First-principles data

compound, case, theory, remark, stable charge with the Fermi level at the VBM of Al0.25Ga0.75N [e], stable charge with the Fermi level at the CBM of Al0.25Ga0.75N [e]
Al vacancy near the interface of a SiO2 layer on the polar faces of Al0.25Ga0.75N, "in Al0.25Ga0.75N, 1.4 Å from interface 2 (Al0.25Ga0.75N (000-1), N face, against SiO2), 4 N neighbours", TASK, one site in one model; shallow levels aren't counted; the defect moves or rebonds away from this site; includes a wider rearrangement of the stack, 2, -3
N-decorated V_O near the interface between Al2O3 and Al0.25Ga0.75N(0001), "amorphous Al2O3 on Al0.25Ga0.75N(000-1) (N face), interface no. 2, 1.1 Å from the interface into the Al2O3", HISS, one site in one model; shallow levels aren't counted, 1, -1